| Compound | Symmetry | System | Functional | Remark | Result |
|---|---|---|---|---|---|
| an isolated pair of neutral Pd and Ta atoms | - | lowest electronic state found, head-on collision, by centre-of-mass energy | scalar-relativistic ωB97M-V | not checked against measurements | turning-point distance for a collision energy of 300 eV 0.949 angstrom; turning-point distance for a collision energy of 1000 eV 0.721 angstrom; turning-point distance for a collision energy of 3000 eV 0.532 angstrom |
| isolated neutral Pd–Bi atom pair | - | spin-polarized (unrestricted), lowest state found | scalar-relativistic CCSD(T) | unlike r2SCAN's | number of unpaired electrons (n_α − n_β) at r = 2.2 Å 3 |
| peroxide defect formed by hole self-trapping (charge state +2) in low-density a-InGaZnO4 (5.53 g/cm³) | - | within a few Å of an O site at the valence band maximum, originally coordinated to three Zn (1.92, 1.93, 2.03 Å) and one In (2.13 Å) | r2SCAN meta-GGA | a learned potential made the glass; not checked against measurements, and a related check on crystals missed; one site in one model; the holes would rather be in the valence band | charge-state transition level (2+/0) under the CBM 1.76 eV; charge-state transition level (2+/0) referenced to the VBM -0.40 eV |
| 4-formula-unit SrTiO3 perovskite supercell with 1 Hf substituted for Ti | - | (111) film at -2% biaxial strain, space group P1, pseudocubic axes a ≤ b ≤ c, single domain at 0 K and fixed strain | DFT (PBEsol) | the same calculation in r2SCAN+rVV10 missed its lab check; for one orientation of the dopants; seems to include a switch that may be irreversible; the cell is polar, so this may be a frozen ferroelectric's response; omits the quantum motion that keeps real SrTiO3 non-polar | out-of-plane differential permittivity averaged over fields from −1 to +1 MV/cm 153; induced polarization along the film normal at E = 1 MV/cm (stiffer bias polarity) 9.79 μC cm⁻²; stored energy density at an out-of-plane field of 1 MV/cm in the stiffer direction 3.69 J/cm³ |
| Ge(100)-2×1:H, with a single H on every dimer atom | - | SnCl4 adsorbed, lateral cell area: 1.28 nm² | transition-state theory on r2SCAN+rVV10 | not checked against measurements | Arrhenius parameter E_a of molecular desorption at 250 °C 0.34 eV; log10 of the desorption prefactor of the molecularly adsorbed species in s⁻¹ at 250 °C 16.0; log10 of the first-order rate constant for molecular desorption in s⁻¹ at 150 °C 11.9; log10 of the first-order rate constant for molecular desorption in s⁻¹ at 250 °C 12.7 |
| c-Si | - | Al on a lattice site neighboring a single vacancy (AlSi–VSi), charge state 0, total spin 1/2, point group close to C2h | DD-PBE0 on HSE06 geometries | sensitive to the k-mesh | sum of Al atomic spin populations 0.02 electrons; sum of Si atomic spin populations 0.98 electrons |
| corundum-type Ga2O3 | - | Sn atom occupying a Ga lattice site (SnGa) | r2SCAN meta-GGA | - | Bader charge of the Sn atom in charge state +1 2.58 e |
| dissociative electron attachment to gas-phase TaF5(CO) producing TaF5⁻ and CO | - | - | r2SCAN-D4//ωB97X-D3(BJ) | not checked against measurements | thermochemical threshold at 0 K -0.63 eV |
| Si3N4 (amorphous, 4.3 NH2 + 4.3 NH per nm²) | - | N atom (bonded to 2 H and N, and to Si of the surface; donating an H bond to N) of intact adsorbed N2H4, θ = 0.86 nm⁻² | PBEsol ΔSCF on r2SCAN+rVV10 geometries | not checked against measurements; one small patch, and a learned potential made the glass; the surface is metastable, as it has a lower form | ΔE_B(N 1s) relative to N coordinated by 2 H and one N in N2H4 gas -1.11 eV |
| Al3Nb | I4/mmm | Nb on Al's site, the 4d Al site, D022 structure | RPBE + defect scattering theory | not checked against measurements; only the initial slope, as a whole at.% may add far less; may not be converged with the cell's size | average residual resistivity per at.% over crystal directions, dilute limit 83.2 μΩ cm per at.% |
| H at the Σ17 (410)[001] symmetric tilt grain boundary in fcc Cu | - | interstitial, 1.26 solute atoms per nm² | r2SCAN + Landauer transport | this method missed its lab check on pure metals' clean boundaries; may not be converged | Δγ_GB (specific resistance change from the clean GB) 0.022 fΩ m²; AR 0.151 fΩ m²; average probability of electron reflection 14.7 %; area-normalised Landauer conductance, G/A 0.9688 ×10¹⁵ S/m² |
| scandium-doped wurtzite AlN (33.3% of cation sites) | - | fully relaxed, one Al32Sc16N48 SQS, lowest unconstrained polarization switching pathway found for 48 f.u. | r2SCAN+rVV10 | - | V‡ per cation site 23.20 Å³; lattice parameter ratio c/a of the transition-state structure 1.508; calculated band gap (at the transition state) 3.21 eV |
| bare tungsten(110) | - | reaction RuCp2 → Ru(C5H5)* + C5H5* (RuCp2 = bis(cyclopentadienyl)ruthenium), A = 1.13 nm², P = 10 Pa | transition-state theory on rev-vdW-DF2//r2SCAN+rVV10 | this method missed its lab check on sticking probabilities; a higher saddle may lie on the way; crowded by its periodic images | log10 of the rate constant of the reverse reaction in s⁻¹ at 250 °C 0.0; lg of the reactive collision probability at the surface at 250 °C 0.0 |
| an isolated pair of neutral V and Pd atoms | - | lowest electronic state found | scalar-relativistic r2SCAN | - | HOMO energy at 2 Å -3.93 eV |
| gas-phase reaction AlMe2(StBu) → AlMe2(SH) + Me2C=CH2 | - | - | PBE0-D3(BJ) | not checked against measurements | single-step enthalpy barrier at 298 K 217.6 kJ mol⁻¹; single-step entropy of activation, ΔS‡, at 298 K and 1 bar 25 J/(mol K) |
| amorphous Ta2O5 with 4.7 OH per nm² | - | reaction MoCl5 → MoCl4* + Cl* at a full inhibitor layer of butanethiol (bound by BuSH + OH* → C4H9S* + H2O; 3.1 per nm²), 1.27 nm² cell, gas at 10 Pa | transition-state theory on r2SCAN+rVV10 | not checked against measurements; an unconfirmed saddle; one patch of a glass that a learned potential made; the slab has a lower form; with estimated vibrations | log10 of the attempt frequency for reaction from the adsorbed state in s⁻¹ at 400 °C 13.5; log10 of the surface reaction rate constant relative to the adsorbed state, k in s⁻¹, T = 400 °C 6.9 |
| the reaction CH3OH* → CH2OH* + H* on Mo(110) precovered with 6.2 Br per nm² | - | 1.12 nm² cell | RPBE//rev-vdW-DF2 | - | activation energy from the adsorbed reactant 1.25 eV; reverse barrier height, E_b,rev, from products at infinite separation on the surface 0.96 eV; coverage-induced shift of the transition-state energy from its clean-surface value, both relative to the gas phase 0.58 eV |
| δ-Ni2Si(100) (axes b < a < c), Ni-terminated: cyclo[CH(SiH)CHCHCHCH]* → cyclo[CH(Si)CHCHCHCH]* + H* | - | - | rev-vdW-DF2 | - | TS Si···H distance (bond cleavage) 2.21 angstrom; magnitude of the TS imaginary frequency with the slab atoms held fixed 399 cm-1; net adsorbate charge at the transition state from Bader analysis 0.02 e; ΔE_ZPE‡ for the forward reaction -0.05 eV |
| interstitial H near the a-HfO2/a-SiO2 interface | - | 5.5 Å inside a-HfO2 from interface 2, coordinated by 1 O (q = +2) or 3 Hf (q = -1) | HSE06 hybrid DFT | one site in one model; a metastable level; the glass itself may hold the carrier; the H stays a proton, with its electrons on the stack's own atoms; this method missed its lab check; includes rebonding | vertical CTL (0 → +1) referenced to the VBM of a-HfO2 4.20 eV; reorganisation energy released in charge state +1 after vertical charge transition from 0 1.06 eV; configuration-coordinate difference ΔQ between the +1 and 0 charge states 7.3 amu^½ Å |
| the gas-phase dissociative electron attachment e⁻ + Mo(NtBu)(NMe2)2 → Mo(NtBu)(NMe2) + NMe2⁻ | - | - | PBE0-D3(BJ)//ωB97X-D3(BJ) | not checked against measurements; a ground state's spin is unsure | thermochemical threshold at 0 K 2.47 eV |
| amorphous oxide of Ga and Zn in the atomic ratio 2:1 | - | O atom (neighbours Ga at 1.87 Å (which has 4 O), Zn at 2.00 Å (5 O), Zn at 2.00 Å (3 O), Ga at 2.33 Å (5 O); H at 2.22 Å; 2.22 Å from the defect) at an O vacancy holding one H (charge -1; as H on metal; the missing O was bonded to 2 Ga and 1 Zn; nearest metals Ga at 1.3 Å, Ga at 2.0 Å, Zn at 2.1 Å, Ga at 3.1 Å and Ga at 3.3 Å) | LAK ΔSCF on r2SCAN geometries | not checked against measurements; a learned potential made the glass; metals trap two of the electrons, and in HSE06 such forms are almost never as stable as charge +1; without the cell's charged background, about 0.2 eV higher per unit of positive charge | O 1s binding energy relative to the average for oxygen in the defect-free film -0.47 eV |
| Os | P63/mmc, No. 194 | Ni solute atom at an Os lattice site near the I2 SF on (0001) | PBEsol on r2SCAN geometries | not checked against measurements; the reference site may not be converged | E_seg at the site nearest the fault plane, negative for binding -0.262 eV |
| a free-standing (-111) film of 6 cation layers cut from monoclinic (P21/c) Hf0.5Zr0.5O2 | - | Hf and Zr in alternate planes, bare, doped with 1 La for Hf and 1 interstitial H per 44 Å² cell, dopants in the second cation layer | r2SCAN+rVV10 | this method missed its lab check | E_seg vs. slab center (negative favors segregation) 0.012 eV per La |
| amorphous SiO2 with 4.1 OH per nm² | - | reaction O-H* + WF6 → O-WF5* + HF at a full inhibitor layer of acetic acid (bound by AcOH + OH* → C2H3O2* + H2O; 3.4 per nm²), less one molecule per cell,, 1.45 nm² cell, gas at 10 Pa | transition-state theory on r2SCAN+rVV10 | not checked against measurements; one patch of a glass that a learned potential made; the slab has a lower form; with estimated vibrations | Arrhenius activation energy of the reaction from the adsorbed state at 400 °C 0.70 eV; log10 of the attempt frequency for reaction from the adsorbed state in s⁻¹ at 400 °C 11.9; log10 of the surface reaction rate constant relative to the adsorbed state, k in s⁻¹, T = 400 °C 6.6; log10 of the rate constant of the reverse reaction in s⁻¹ at 400 °C 7.2; lg of the reactive collision probability at the surface at 400 °C -6.9 |
| interstitial H at the coincidence interface of NiAl(110) with two sheets of graphene | - | solute density one per 1.04 nm², 9:20 coincidence cell, 30° rotation, graphene strained by 0.8% and -1.2% | rev-vdW-DF2 | the same calculation in r2SCAN missed its lab check; an idealized interface, with no sites tried inside the graphene | strengthening/embrittling energy per solute atom in the Rice-Wang model (solute on the cleaved graphene face, embrittling when negative) 1.86 eV |
| amorphous oxide of In and Zn in the atomic ratio 2:1 | - | In atom (bonded to 6 O; 3.40 Å from the defect) at an O vacancy (charge +2; the missing O was bonded to 3 In; nearest metals In at 2.1 Å, In at 2.6 Å, In at 3.4 Å, In at 3.5 Å and In at 3.5 Å) | LAK on r2SCAN geometries | such values missed their lab check, which had only other elements; a learned potential made the glass | ¹¹⁵In C_Q -264 MHz |
| gaseous TiCl3(OMe)⁺ | - | doublet, cation of: trichloro(methoxo)titanium | ωB97X-D3(BJ) | - | Hirshfeld atomic charge of Ti 0.65 e; minimum Hirshfeld charge on a single Cl atom -0.01 e; highest net charge on an individual chlorine atom from Hirshfeld population analysis 0.13 e; net Hirshfeld charge on the methoxide ligand 0.11 e; Hirshfeld atomic spin population of titanium -0.02; lowest Hirshfeld atomic spin density among the Cl atoms 0.01 |
| single-layer NbOCl2 with the NbOI2-type structure | - | at +4% strain along the metal-oxygen chain axis with the other axis held, uniform polarization reversal at fixed lattice, s is the path length over all atoms | r2SCAN+rVV10 | not checked against measurements | energy relative to the start at s = 0.08 Å 10.4 meV per 8-atom cell; energy relative to the start at s = 0.18 Å 106.80 meV per 8-atom cell; energy relative to the start at s = 0.27 Å 185.80 meV per 8-atom cell; energy relative to the start at s = 0.41 Å 52.9 meV per 8-atom cell; energy relative to the start at s = 0.51 Å 25.9 meV per 8-atom cell |
| O interstitial in amorphous In-Ga-Zn-O (In:Ga:Zn = 5:1:3) | - | at a site where it rests at charge 0 as a peroxide ion, with O bonded to In at 2.17 Å, In at 2.21 Å, and O bonded to Zn at 2.00 Å, Zn at 2.07 Å, Zn at 2.19 Å, Fermi level at the conduction band minimum, against ½O2 | DD-PBE0 | a learned potential made the glass; not checked against measurements, and a related check on crystals missed; one site in one model | energy of formation for charge state 0 0.82 eV; energy of formation for charge state -2 -1.66 eV |
| splitting of adsorbed SiHN(C(CH3)(NCH3))(CH3) into surface-bound SiH and N,N'-dimethylacetamidinate fragments on the CsCl-type RuSi(110) face terminated by both ruthenium and silicon | - | Me-amd: N,N'-dimethylacetamidinate | harmonic transition-state theory on RPBE//rev-vdW-DF2 | - | log10(k_f/s⁻¹) at 200 °C 5.7; log10(k_f/s⁻¹) at 300 °C 6.9; log10(k_f/s⁻¹) at 400 °C 7.7; log10 of the reverse rate constant in s⁻¹ at 300 °C, per site at unit coverages 10.3 |
| N on O's site in amorphous In-Ga-Zn oxide (In:Ga:Zn = 1:1:2) | - | at an O site originally bonded to Zn at 1.97 Å, In at 2.12 Å, In at 2.17 Å, In at 2.30 Å | DD-PBE0 | a learned potential made the glass; not checked against measurements, and a related check on crystals missed; one site in one model | ΔE for filling V_O with ½N2 (q = 0 → -1, E_F = E_CBM, negative if favorable) -0.22 eV; ΔE for filling V_O with ½N2 (q = +2 → -1, E_F = E_CBM, negative if favorable) -0.87 eV |
| V_Ge near the interface of a pseudomorphic Si0.5Ge0.5 epilayer on Si(001) | - | Si0.5Ge0.5 side of interface 1, d = 3.5 Å, NN = 2 Ge + 2 Si | HSE06 hybrid DFT | one site in one model; a nearby site is lower; a lower state of another sort isn't counted; this method missed its lab check | U_eff (q = -1) 0.10 eV |